First-principles data

formula  theory  remark  activation barrier from the separately adsorbed reactants [eV]
the reaction CH3CHO* + O* → CH2CHO* + OH* on Ru(0001)  r2SCAN+rVV10//rev-vdW-DF2  the same calculation in rev-vdW-DF2 missed its lab check  1.26
CH₃C(O)₂CHC(CH₂)O* + O* → CH₃C(O)₂CHC(CH)O* + OH* step on the (110) surface of Mo  RPBE//rev-vdW-DF2  -  1.61